Calculated properties

r²SCAN predicts that LuBF$_6$ [Pnma] has an ε$_s$ of 4.6.

r²SCAN gives HfNiSe$_2$ [P3m1] an ε$_s$ of 11.9.

r2SCAN+rVV10 predicts that K$_2$CsOI [P4/mmm] has an ε$_s$ of 12.1.

r²SCAN gives HfLi$_2$F$_6$ [P$\bar{3}$1m] an ε$_s$ of 8.5.

r²SCAN gives FeSbSe [P2$_1$/c] an ε$_s$ of 35.0.

GGA-PBEsol predicts that AcOBr [P4/nmm] has an ε$_s$ of 13.5.

r²SCAN gives VRbTeO$_6$ [C2] an ε$_s$ of 31.4.

r2SCAN+rVV10 predicts that TlSrAs [Pnma] has an ε$_s$ of 22.4.

r²SCAN gives osarsite (OsAsS) [P2$_1$/c] an ε$_s$ of 22.2.

r²SCAN gives NaCu3Te2 [C2/m] an ε$_s$ of 19.2.

r2SCAN+rVV10 predicts that Cs$_2$GeO$_3$ [C2/m] has an ε$_s$ of 8.0.

r²SCAN predicts that HfLiKTe$_3$ [P2$_1$/m] has an ε$_s$ of 18.2.

r2SCAN+rVV10 predicts that Sr$_2$Rb$_4$Sb$_2$O [I4/mmm] has an ε$_s$ of 30.3.

r2SCAN+rVV10 gives Pb$_3$RbO$_3$F$_3$ [R3] an ε$_s$ of 18.4.

r²SCAN predicts that Cd$_2$SrAs$_2$ [P$\bar{3}$m1] has an ε$_s$ of 20.0.

r²SCAN predicts that Tc₅ZnGa₃Si₆ [P1̄] has an ε$_s$ of 45.6.

r2SCAN+rVV10 gives Cs$_2$S$_3$ [Cmc2$_1$] an ε$_s$ of 6.9.

r2SCAN+rVV10 gives alpha-Sr$_3$P$_2$O$_8$ [R$\bar{3}$m] an ε$_s$ of 14.7.

r²SCAN gives CaBr2 [Pnma] an ε$_s$ of 11.7.

GGA-PBEsol gives Cd$_2$BiHoO$_6$ [R3] an ε$_s$ of 17.1.

HSE gives KCl$_2$F [P$\bar{6}$m2] an ε$_s$ of 17.6.

r²SCAN predicts that KIO$_3$ [R3c] has an ε$_s$ of 9.3. As measured, KIO3 (P1) has a static permittivity of 16.85 (298 K, at 2 MHz).

r²SCAN gives ZnBa$_2$TeO$_6$ [C2/m] an ε$_s$ of 18.4.

r2SCAN+rVV10 gives Cu$_2$CaS$_2$ [P$\bar{3}$m1] an ε$_s$ of 12.1.

r2SCAN+rVV10 predicts that Tl$_2$I$_3$Br [C2/m] has an ε$_s$ of 34.1.

r2SCAN+rVV10 predicts that RaIF [P4/nmm] has an ε$_s$ of 8.5.

GGA-PBEsol gives TeO$_2$ [C2/c] an ε$_s$ of 11.7. In the lab, TeO2 (paratellurite, P41212) shows a static permittivity of 23.44 (single crystal, 300 K).

r2SCAN+rVV10 gives ZrTeS$_2$ [P2$_1$/m] an ε$_s$ of 24.1.

r²SCAN gives monoclinic AlGaO$_3$ [C2/m] an ε$_s$ of 9.6.

r²SCAN predicts that SrO2 [I4/mmm] has an ε$_s$ of 12.3.

r²SCAN gives PdNa$_2$TeSe [Cmc2$_1$] an ε$_s$ of 13.6.

r²SCAN gives CuCeCsS$_3$ [Cmcm] an ε$_s$ of 12.8.